initially bare α-Al2O3(0001), after adsorbing 7.3 HCl per nm², 1.37 nm² cell
functional: r2SCAN+rVV10
remark: a rebuilt layer, which a real surface needn't reach
energy of the highest occupied electronic state in the slab's upper half, with the vacuum level at zero: -8.31 eV
local LUMO energy in the slab's upper half (vacuum level as zero): -2.61 eV

hexagonal wurtzite Al0.75Y0.25N(0001) slab between the Si-terminated (111) surfaces of two CoSi2 electrodes shorted together, 8 cation planes thick, ordered alloy with zigzag chains of the rarer cation, fluorite-type CoSi2 strained to fit the film, abrupt single-domain model
functional: r2SCAN+rVV10
remark: not checked against measurements
average out-of-plane polar off-centering of cations relative to anions in the bulk: 0.57 Å

amorphous In-Ga-Zn oxide (In:Ga:Zn = 1:1:2), O atom (bonded to 1 Ga and 3 Zn; 3.84 Å from the defect) at interstitial H (charge -1; as H on metal; nearest metals Zn at 1.7 Å, Zn at 1.8 Å, Ga at 2.2 Å, Zn at 2.9 Å and Zn at 3.1 Å)
functional: r²SCAN
remark: such values missed their lab check; a learned potential made the glass; usually not the lowest form at this charge; includes a lasting rearrangement of the glass
¹⁷O quadrupolar coupling constant C_Q: 2.18 MHz
EFG asymmetry parameter η: 0.59

coincidence interface of B20 CoSi(001) with O-terminated α-quartz SiO2(0001), 8:7 coincidence cell, rotation angle 0°, SiO2 strained by 2.9% and 1.8%
functional: r2SCAN+rVV10
remark: not checked against measurements; an idealized interface; a lower structure may exist; the partner has distorted; the bare oxygen-rich face may have a lower form; the interface was relaxed in a higher electronic state; its electronic or magnetic state is unsure
work of separation on the CoSi side of the interface, with the CoSi interfacial layer left behind: 3.73 J/m^2

wurtzite Al0.75Sc0.25N with B on 12.5% of the cation sites, stress-free, one quasi-random Al30Sc12B6N48 cell, uniform polarization reversal through the layered hexagonal structure
functional: r²SCAN
remark: the same calculation in r2SCAN+rVV10 missed its lab check; real films switch at far lower fields
ideal coercive field from the steepest point of the switching energy profile, forward: 21.2 MV/cm
theoretical intrinsic coercivity from the steepest slope of the polarization-reversal path, backward: 33.1 MV/cm

anatase-type TiO2 with a clean exposed (101) plane, ordered monolayer of the amine C18H39N (R-NH2 → RNH2*, R = octadecyl), 3.45 × 10¹⁴ molecules/cm², 2 per cell
functional: BEEF-vdW on rev-vdW-DF2 geometries
remark: not checked against measurements
reaction energy per molecule relative to the uncoated surface and gas-phase molecules (negative = favorable): -2.08 eV

the gas-phase dissociative ionization e⁻ + AsHBr2 → AsBr2⁺ + H + 2 e⁻
functional: r2SCAN-D4//ωB97X-D3(BJ)
remark: not checked against measurements
thermochemical threshold at 0 K: 11.04 eV

gas-phase addition Mo((CH3)3CN)2(N(CH3)2)2 + NH3 → Mo((CH3)3CNH)((CH3)3CN)(N(CH3)2)2(NH2)
functional: r2SCAN-D4//ωB97X-D3(BJ)
remark: not checked against measurements
ΔH_r(T = 298 K): 19.8 kJ mol⁻¹

clean CoSi2(111) surface with Si–Co–Si trilayer termination, N atom (bonded to 2 H, and to Si and Co of the surface) of intact adsorbed NH2, surface coverage 0.91 nm⁻²
functional: r2SCAN on r2SCAN+rVV10 geometries
net Bader charge of the nitrogen atom in the ground state: -1.54 e
Bader charge on N in the core-hole state, including the charge of the hole: -1.40 e
Bader electrons gained by the adsorbate upon core-hole creation (overestimates the charge transfer): 0.44

non-crystalline SiO2 of normal mass density from a bond-switching simulation, one Ar atom, single-cell bottleneck in a ring containing 7 silicon and 7 oxygen atoms, center-to-nearest-atom distance 2.22 Å in the pristine glass, closest approach 2.62 Å between Ar and O, evaluated at the transition state
functional: r2SCAN+rVV10
remark: the glass is a bond-switching model
Ar Bader charge: -0.01 e
maximum atomic displacement of the glass: 0.40 Å
strain energy of the glass network: 0.40 eV

melt-quenched amorphous InGaZnO4 (quench rate 270 K/ps), O atom (bonded to 3 In and 1 Zn; 3.90 Å from the defect) at interstitial H (charge +1; as a hydroxyl; nearest metals Zn at 2.6 Å, Zn at 2.6 Å, Zn at 2.7 Å, In at 2.9 Å and Ga at 3.1 Å)
functional: HSE06 on r2SCAN geometries
remark: such values missed their lab check; a learned potential made the glass
¹⁷O quadrupolar coupling constant C_Q: -3.25 MHz

the gas-phase reaction Ni(C2Me2)(CO)3 → Ni(C2Me2)(CO)2 + CO, C2Me2: 2-butyne
functional: PBE0-D3(BJ)
Ni-C bond length to the leaving ligand in the reactant: 1.802 Å
sum of Wiberg-Mayer bond orders to the leaving ligand: 0.64
relaxed force constant of the bond that breaks: 201 N/m
Bader fragment charge of the leaving ligand before dissociation: -0.17 e
vertical bond dissociation energy, electronic energy only: 148 kJ mol⁻¹

(001)-oriented monoclinic HfO2 on amorphous SiO2, O atom (bonded to 1 Si at 1.65 Å and 2 Hf at 2.09 to 2.12 Å; 2.4 Å from the defect's centre; 0.2 Å into the monoclinic HfO2 from the interface) at an O vacancy (charge 0; 2.6 Å into the monoclinic HfO2 from the interface) in a stack
functional: HSE
remark: one small model of the interface
q_O (IAO, ground state): -0.82 e

clean (110)-oriented NiAl surface, surface Al atom (bonded to 6 Ni and 4 Al, and to Cl of the adsorbate; 0.1 Å above the adsorbate-free surface's top heavy atom; one of 3 alike) beside reacted GeCl4 (split into Cl3Ge (on Al and Ni) and Cl (on Al and Ni)), surface coverage 1.08 nm⁻²
functional: PBEsol ΔSCF on r2SCAN+rVV10 geometries
remark: its lab check passed, but had no case like this; its calibration, in a metal, may not carry over; other products may be lower
BE(Al 2p3/2) relative to the Fermi edge with single-line experimental calibration: 72.86 eV

4H-SiC(0001), with one OH on each top Si atom, surface Si atom (bonded to O and 3 C; 1.6 Å below the surface's top heavy atom; one of 12 alike)
functional: r2SCAN on r2SCAN+rVV10 geometries
remark: an idealized termination
net Bader charge of the silicon atom in the ground state: 2.89 e
Bader charge on Si in the core-hole state, including the charge of the hole: 2.13 e

formation of SiF(NHSiH3)2(OP(O)(OH)2) and SiH3(NH2) from SiF(NHSiH3)3 and H3PO4 in water, 1 M in pure H2O, no dissociation, no explicit solvent waters
functional: LC-ωPBE-D3(BJ)/SMD//B3LYP-D4
remark: checked against only a few measurements
ΔG at 25 °C: -26.6 kJ mol⁻¹

c-Si, complex formed by a substitutional Sb atom and a substitutional Se atom, net magnetization 0 μB (q = +1), 1 μB (q = 0)
functional: r²SCAN
remark: it has rearranged away from the named sites; depends on the cell's size; such barriers missed their lab check, and real ones can be far lower
Marcus barrier for conduction-band electron capture by the +1 charge state: 0.02 eV

Si dangling bond (backed by three Si) near the interface of HfO2/nitrided SiO2 on Si(001), 0.5 Å inside the Si from interface 4, where its bottom (001) surface meets SiO2
functional: r²SCAN
remark: one site in one model; shallow levels aren't counted
equilibrium charge state at E_F = E_VBM of Si: 0.00 e
stable charge state with the Fermi level at the conduction band minimum of Si: -1 e

aqueous reaction SiF3-NHSiH3 + H2F3⁻ (Si–N scission, SiN_x cluster model), 3 additional explicit water molecules, 1 M etchant, associative mechanism
functional: r2SCAN-D4/SMD//B3LYP-D4
remark: this method missed its lab check
relative Gibbs energy of the pre-reactive complex (25 °C, separated reactants as zero): 16.7 kJ mol⁻¹
ΔG at 25 °C from the separated reactants to the first transition state (Si–F bond formation with hydrogen transfer): 22.4 kJ mol⁻¹
free energy of intermediate 1 (adduct) at 25 °C with respect to the separated reactants: -27.8 kJ mol⁻¹
ΔG‡(TS2, H transfer) measured from the separated reactants at 25 °C: -15.0 kJ mol⁻¹
free energy of intermediate 2 (an adduct) with respect to the isolated reactants at 25 °C: -28.2 kJ mol⁻¹
TS3 free energy referenced to the free reactants (Si-O bond making, 25 °C): -15.1 kJ mol⁻¹

reaction Si2H6* → 2 SiH3* on Sc/Si-terminated ScSi(010) (axes c < a < b)
functional: harmonic transition-state theory on optB88-vdW//rev-vdW-DF2
remark: the same calculation in rev-vdW-DF2 missed its lab check on barriers; the barrier may be too low, as DFT didn't follow the whole path; an earlier saddle may be higher; the saddle is mainly another motion than the bond's breaking
log10 of the rate constant of the forward reaction in s⁻¹ at 200 °C: 8.1
log10 of the rate constant of the forward reaction in s⁻¹ at 300 °C: 9.0
log10 of the rate constant of the forward reaction in s⁻¹ at 400 °C: 9.7
log10 of the backward rate constant in site⁻¹ s⁻¹ at 300 °C and unit coverages: 5.5
common logarithm of the reaction probability per molecule striking the surface from the gas at 300 °C: 0.0

MoOCl4 + N2H4 → MoO(NH2NH)Cl3 + HCl (gas-phase protonolysis)
functional: ωB97M-V//ωB97X-D3(BJ)
remark: this method missed its lab check on activation energies
ΔH‡(298 K) relative to separated reactants on the singlet surface: -41.9 kJ mol⁻¹

gas-phase dissociative ionization e⁻ + SiMe(OMe)3 → SiMe(OMe)2⁺ + OCH3 + 2 e⁻
functional: r2SCAN-D4//ωB97X-D3(BJ)
remark: not checked against measurements
thermochemical threshold at 0 K: 10.95 eV

SiN on Si-terminated TaSi2(10-12)
functional: rev-vdW-DF2
net atoms-in-molecules (AIM) charge of the adsorbate: -1.24 e
adsorption-induced work function change at a coverage of one adsorbate per 1.53 nm²: -0.07 eV
highest-frequency harmonic mode of the adsorbate: 719 cm^-1

bare (100) face of TiN vs. amorphous SiO2 with 4.1 OH per nm², initial uptake of RuO4 after the inhibitor (dimethylamino)trimethylsilane (100 Pa; a full layer wherever it stays), p_precursor = 10 Pa
functional: transition-state theory on rev-vdW-DF2//r2SCAN+rVV10 (no better than guessing on published processes)
remark: this method missed its lab check on sticking probabilities; first steps on ideal surfaces, not a film's selectivity; one patch of a glass that a learned potential made; the slab has a lower form; this approach missed its lab check on selectivity; uptake on SiO2 may be too high; uptake on TiN(100) may be too high
log₁₀(r(TiN(100))/r(SiO2)), T = 150 °C: 13.8
log₁₀(r(TiN(100))/r(SiO2)), T = 250 °C: 12.8

dissociation of adsorbed CH3CO into adsorbed CH2CO and H on CO-precovered Ir(111) (7.8 CO per nm²), slab cell with a surface area of 1.03 nm²
functional: r2SCAN+rVV10//rev-vdW-DF2
remark: the same calculation in rev-vdW-DF2 missed its lab check on clean surfaces' barriers; the layer rearranges into a higher form than its reference, and a lower one may exist
activation energy from the adsorbed reactant: 1.24 eV
E_TS − E(separately adsorbed products): 0.62 eV
transition-state energy relative to that on the clean surface, both referenced to the gas phase: 0.77 eV

amorphous multicomponent oxide with In, Ga and Zn cations in a mole ratio of 2:1:2, O atom (bonded to 1 Ga and 2 Zn; to 1 Ga and 3 Zn without the defect; 3.24 Å from the defect) at interstitial H (charge -1; as H on metal; nearest metals Zn at 1.6 Å, In at 2.1 Å, Zn at 2.5 Å, Ga at 2.5 Å and Zn at 3.2 Å)
functional: r²SCAN
remark: not checked against measurements; a learned potential made the glass; usually not the lowest form at this charge; includes a lasting rearrangement of the glass; without the cell's charged background, about 0.2 eV higher per unit of positive charge; with the core hole its sign may differ
initial-state O 1s core-level shift (CLS) from the mean O binding energy in the defect-free film: -0.82 eV
O 1s BE shift (initial state only, same atom, defective minus pristine): -0.38 eV

splitting of chemisorbed CH2NH into adsorbed CHNH and a hydrogen adatom on Al-terminated θ-CuAl2(001)
functional: optB88-vdW//rev-vdW-DF2
remark: the same calculation in rev-vdW-DF2 missed its lab check
activation energy from the adsorbed reactant: 1.40 eV
transition-state energy relative to the gas-phase reactant: -1.19 eV

C-doped asymmetric (10 -6 -4 1)/(8 -6 -2 -9) grain boundary (70°) in hcp Ru, most stable arrangement found, 1.99 solute atoms per nm²
functional: LAK + Landauer transport
remark: the same calculation in r2SCAN missed its lab check on pure metals' clean boundaries; the solute changed the boundary's structure; a lower structure may exist
additional specific resistance due to the solute: -0.026 fΩ m²
Sharvin-corrected specific resistance: 0.739 fΩ m²
average electron reflection coefficient, incident from the (10 -6 -4 1) grain: 50.9 %
average electron reflection coefficient, incident from the (8 -6 -2 -9) grain: 56.8 %
Landauer–Büttiker conductance per unit area: 0.7287 ×10¹⁵ S/m²

amorphous multicomponent oxide with In, Ga and Zn cations in a mole ratio of 1:3:2, O atom (bonded to 1 In, 1 Ga and 1 Zn at 1.83 to 2.08 Å), melt-quench model no. 4, without defects
functional: r2SCAN with semicore states
remark: such values missed their lab check; a learned potential made the glass
¹⁷O quadrupolar coupling constant C_Q: 4.35 MHz

gaseous Ti(OtBu)⁺, triplet, rearranged, cation of: (tert-butoxo)titanium
functional: B2GP-PLYP-D3(BJ)//ωB97X-D3(BJ)
remark: the singlet is spin-contaminated, so the true gap is probably about twice this
electronic energy difference (singlet minus triplet): 0.45 eV

the gas-phase dissociative ionization e⁻ + CHClI → CHI⁺ + Cl + 2 e⁻
functional: r2SCAN-D4//ωB97X-D3(BJ)
remark: not checked against measurements
thermochemical threshold at 0 K: 12.39 eV

short-circuited Pt(111)/Hf0.5Zr0.5O2(001)/Pt(111) capacitor with a polar Pca2_1 film, 8 cation planes in the ordered alloy film, lattice mismatch taken up by straining the fcc platinum, sharp-interface monodomain model, polarization relative to the cubic fluorite parent
functional: r2SCAN+rVV10
remark: not checked against measurements; the electrode is strained by up to 5.7%; an electrode reconstructed
fraction of the bulk out-of-plane polarization retained at the center of the film: 107 %